{"compound": "Rb2PtSe2", "space_group": "Immm", "method": "r²SCAN+rVV10", "minimum optical vibrational frequency [cm-1]": 52, "highest zone-centre phonon wavenumber with the longitudinal-optical (LO) correction [cm-1]": 230}
{"compound": "ilmenite-type ZnGeO3", "space_group": "R-3", "method": "DFT (r2SCAN)", "hole effective mass in the lightest direction [m₀]": 1.87, "hole effective mass in the heaviest direction [m₀]": 4.49, "separation ΔE between the top valence band and the next lower band at the hole band edge [eV]": 0.32, "smallest splitting between the lowest and next conduction bands near the conduction band minimum [eV]": 3.66, "minimum VB1–VB2 splitting over states near the VBM [eV]": 0.00}
{"compound": "CuSn3SbTe5", "space_group": "R3m, no. 160", "system": "temperature: 300", "method": "PET-OMAD, anharmonic (SCPH), at 300 K (on a structure that the potential relaxed and DFT didn't)", "SCPH atomic volume at 300 K using a machine learning interatomic potential [Å^3/atom]": 29.13}
{"compound": "Fe2MnSi", "space_group": "P4/mmm, no. 123", "method": "DFT (PBEsol)", "minimum eigenvalue of the electron-phonon resistivity tensor ρe-ph at 300 K [μΩ·cm]": 30.68, "average phonon-limited current spin polarization [%]": 6, "absolute value of the average spin polarisation of the phonon-limited current [%]": 6, "maximum spin polarization of the phonon-limited current over all directions [%]": 9}
{"compound": "barium monoselenide (BaSe)", "space_group": "Cmcm, no. 63", "method": "r²SCAN+rVV10", "net spin moment [μ_B/atom]": 0.0}
{"compound": "GaAl2BC3", "space_group": "P63cm, no. 185", "method": "DFT (r2SCAN)", "theoretical density [g/cc]": 3.48, "energy relative to the most stable decomposition products [meV/atom]": 116}
{"compound": "K2Cu3S3", "space_group": "P63/mcm, no. 193", "method": "DFT (r2SCAN)", "spectral width of the transparent region above the lowest plasmon frequency [eV]": 1.82, "width of the spectral range with hyperbolic behavior [eV]": 1.25, "CIE 1976 a,b chroma": 14, "CIE L*": 29, "CIELAB red–green component": 2, "b* (yellowness/blueness)": -14}
{"compound": "NaTlSe", "space_group": "P4/nmm, no. 129", "method": "DFT (r2SCAN)", "static k value": 22}